Q: What does MACE-MPA-0 (machine-learned potential) give for Ge2Nb2O7 (C2/m, monoclinic)?
A: The lowest zone-center optical phonon frequency (negative if imaginary) is -129.8 1/cm.

Q: What does r2SCAN give for MnCo (Pmma) (at 2 GPa)?
A: The lowest zone-center optical phonon frequency (negative if imaginary) is 158.7 1/cm.

Q: What does HISS give for Ga4PN2Sb (Pm)?
A: The lowest zone-center optical phonon frequency (negative if imaginary) is 74.22 1/cm.

Q: What does HSE06 give for AgCu (Pmmn, orthorhombic)?
A: The lowest zone-center optical phonon frequency (negative if imaginary) is 67.22 1/cm.

Task: estimate the PBEsol result for ReB2-type B2Ru (uniaxial strain ∥ [0001]: +1%).
Answer: lowest zone-center optical phonon frequency (negative if imaginary) 177.6 1/cm

Q: What does r²SCAN+D3(BJ)-ATM give for AuCs5I4 (I4/mmm, tetragonal)?
A: The lowest zone-center optical phonon frequency (negative if imaginary) is 10.45 1/cm, the mean clamped-ion dielectric constant is 2.811, the n_avg (long-wavelength limit, mean over directions) is 1.677 and the optical birefringence (extraordinary minus ordinary) is -0.002.

Q: What does PBEsol give for AgCaCuIn (F-43m, cubic)?
A: The lowest zone-center optical phonon frequency (negative if imaginary) is 71.98 1/cm.

Q: What does PBEsol give for BaO6Se2Sr (R-3, rhombohedral)?
A: The lowest zone-center optical phonon frequency (negative if imaginary) is 73.31 1/cm, the mean clamped-ion dielectric constant is 3.300, the n_avg (long-wavelength limit, mean over directions) is 1.817 and the optical birefringence (extraordinary minus ordinary) is -0.154.

Task: estimate the PBEsol result for MgPb2S2Se (I4/mmm) (at 2 GPa).
Answer: lowest zone-center optical phonon frequency (negative if imaginary) 37.19 1/cm, average κ_L at 300 K 2.867 W/m·K, κ_lat ⊥ c at 300 K 3.314 W/m·K and mean κ_lat of the monoisotopic crystal at T = 300 K 2.875 W/m·K

Q: What does MACE-MPA-0 (machine-learned potential) give for CuSSeY (Cmm2, orthorhombic)?
A: The lowest zone-center optical phonon frequency (negative if imaginary) is 19.67 1/cm.

Q: What does PBEsol give for Zr2InN (P63/mmc) (+0.75% uniaxial strain along [0001])?
A: The lowest zone-center optical phonon frequency (negative if imaginary) is 64.82 1/cm.

Q: What does PET-OMAD-S+D3(BJ) (machine-learned potential) give for Hg3Te5Zn2 (I-4m2, tetragonal)?
A: The lowest zone-center optical phonon frequency (negative if imaginary) is 10.89 1/cm.